Calculated properties

vdW-DF3-opt2 predicts that NaMg2InSe4 (sodium magnesium indium selenide) (space group I-42m) has a single-crystal elastic constant C44 of 17.48 GPa, a ν (Hill average) of 0.371, a longitudinal sound speed in the polycrystalline material of 3.813 km s⁻¹, a transverse sound velocity vt of the polycrystalline aggregate of 1.728 km s⁻¹ and a Debye temperature ΘD from the average sound velocity of 190.1 K.